Simulation summary

LaPtPdGa2 (space group P4/nmm), (100) surface, 4.3 Å film / DFT-HSE06 (remark: doubtful) / density of states within about 0.2 eV of the Fermi energy: 0.425 states/eV per atom
Y2Zr2N3 (space group C2/m) / r2SCAN+D3(BJ)-ATM+SOC / density of states within about 0.2 eV of the Fermi energy: 0.346 states/eV per atom
tetragonal HfCoSi (space group No. 129), (100) face, film thickness 5.5 Å / DFT-PBEsol / density of states within about 0.2 eV of the Fermi energy: 0.991 states/eV per atom
Ru2Si (space group C2/m), (100) surface, 9.7 Å film / MGGAC / density of states within about 0.2 eV of the Fermi energy: 0.759 states/eV per atom
ZrNi2Si, (10-10)-oriented film, ca. 10 Å thick, in the ordered crystal's own setting / DFT-PBEsol / density of states within about 0.2 eV of the Fermi energy: 0.782 states/eV per atom
hexagonal Mg6RhBi2 (space group No. 189), (10-10) face, film thickness 14.0 Å / optB88-vdW / density of states within about 0.2 eV of the Fermi energy: 0.235 states/eV per atom
Ti2Sn, (10-10)-oriented film, ≈8 Å thick, Sn → Pb substitution at the outermost Sn sites / DFT-PBEsol / density of states within about 0.2 eV of the Fermi energy: 1.204 states/eV per atom
cubic YRhPdIn (space group No. 216) / DFT-PBEsol / density of states within about 0.2 eV of the Fermi energy: 0.675 states/eV per atom / Fermi velocity averaged over the Fermi surface: 4.797 10⁵ m/s
Ni5Ga2Sb (space group I4/mmm), (100) surface, 3.7 Å film / DFT (LDA) (remark: doubtful: the average over energy may be far from the value at the Fermi level itself, and can even change the other way) / density of states within about 0.2 eV of the Fermi energy: 0.604 states/eV per atom
tetragonal Y2IrIn (space group No. 123), (110) face, film thickness 12.1 Å / vdW-DF3-opt1 (remark: doubtful) / density of states within about 0.2 eV of the Fermi energy: 0.632 states/eV per atom
hexagonal YbAuSb (space group No. 186), (10-10) face, film thickness 16.1 Å / SCAN+rVV10 / density of states within about 0.2 eV of the Fermi energy: 0.155 states/eV per atom
orthorhombic Zr6FeCo5 (space group No. 65), (010) face, film thickness 6.7 Å / PBEsol+SOC / density of states within about 0.2 eV of the Fermi energy: 0.827 states/eV per atom / highest spin magnetic moment among all atomic sites: 0.726 Bohr magnetons / maximum on-site orbital magnetic moment (absolute value): 0.036 Bohr magnetons
tetragonal ZrCoGe (space group No. 129) / DFT-PBEsol / density of states within about 0.2 eV of the Fermi energy: 0.859 states/eV per atom
rhombohedral ScPt4Al3 (space group No. 166), (11-20) face, film thickness 8.6 Å / DFT-HSE06 / density of states within about 0.2 eV of the Fermi energy: 0.330 states/eV per atom
TlFeSe2 (space group C2/m) / DFT (LDA) (remark: not the ground state; doubtful) / density of states within about 0.2 eV of the Fermi energy: 0.602 states/eV per atom
monoclinic CuNiO2 (space group No. 12), (100) face, film thickness 12.1 Å / r2SCAN+SOC (remark: doubtful) / density of states within about 0.2 eV of the Fermi energy: 0.213 states/eV per atom / highest spin magnetic moment among all atomic sites: 1.649 Bohr magnetons / maximum on-site orbital magnetic moment (absolute value): 0.085 Bohr magnetons
orthorhombic Zr3RhN (space group No. 63) / MGGAC / density of states within about 0.2 eV of the Fermi energy: 0.522 states/eV per atom
marcasite-type platinum dibismuthide, (010) face, film thickness 10.2 Å / r2SCAN+SOC / density of states within about 0.2 eV of the Fermi energy: 0.475 states/eV per atom
B11 TiAu (space group P4/nmm), (100) surface, 6.6 Å film / DFT-r2SCAN / density of states within about 0.2 eV of the Fermi energy: 1.060 states/eV per atom
Mg2LaSnGe, (100) film, about 9 Å thick / DFT-HSE06 / density of states within about 0.2 eV of the Fermi energy: 0.479 states/eV per atom
hexagonal Ti4AlSiC2 (space group No. 187), (11-20) face, film thickness 4.5 Å / DFT-r2SCAN / density of states within about 0.2 eV of the Fermi energy: 0.604 states/eV per atom
cubic HfPdAgIn (space group No. 216), (110) face, film thickness 7.0 Å / DFT-r2SCAN (remark: doubtful) / density of states within about 0.2 eV of the Fermi energy: 0.717 states/eV per atom
Cr2Pd2C, (10-11)-oriented film, ca. 7 Å thick, in the ordered crystal's own setting / DFT-PBEsol (remark: doubtful) / density of states within about 0.2 eV of the Fermi energy: 1.003 states/eV per atom / spin polarization around the Fermi energy: 12.40 % / highest spin magnetic moment among all atomic sites: 1.665 Bohr magnetons
orthorhombic La2GaAl5 (space group No. 38), (010) face, film thickness 13.2 Å / r2SCAN+SOC (remark: doubtful) / density of states within about 0.2 eV of the Fermi energy: 0.465 states/eV per atom
tetragonal Ta2Nb2Ru (space group No. 139) / DFT-PBEsol / density of states within about 0.2 eV of the Fermi energy: 0.611 states/eV per atom
TiSiNbGe3 (space group C2), (100) surface, 4.3 Å film / mBEEF / density of states within about 0.2 eV of the Fermi energy: 0.315 states/eV per atom
tetragonal Pt8Sn (space group No. 139), (001) face, film thickness 5.9 Å / HSE12s / density of states within about 0.2 eV of the Fermi energy: 0.644 states/eV per atom
hexagonal SrIrZn2 (space group No. 194), (10-10) face, film thickness 7.4 Å / DFT-PBEsol (remark: doubtful) / density of states within about 0.2 eV of the Fermi energy: 0.358 states/eV per atom
Ti4Nb2Mo, (001) film, about 12 Å thick ({11-20} on the underlying hexagonal axes) / DFT-PBEsol / density of states within about 0.2 eV of the Fermi energy: 1.445 states/eV per atom
cubic Sc6Sn2N (space group No. 225), (111) face, film thickness 5.1 Å / DFT-HSE06 / density of states within about 0.2 eV of the Fermi energy: 0.757 states/eV per atom
rhombohedral TaNbC2 (space group No. 160), (11-20) face, film thickness 9.3 Å / HSE12s+SOC / density of states within about 0.2 eV of the Fermi energy: 0.222 states/eV per atom
tetragonal ScRhPtSn (space group No. 119) / DFT-HSE06 / density of states within about 0.2 eV of the Fermi energy: 0.182 states/eV per atom / Fermi velocity averaged over the Fermi surface: 4.617 10⁵ m/s